{"formula": "In2GaSe3", "sg": "C2/m", "xc": "vdW-DF2", "formation energy referenced to the C2/m phases of GaSe and InSe [meV per atom]": 5.458}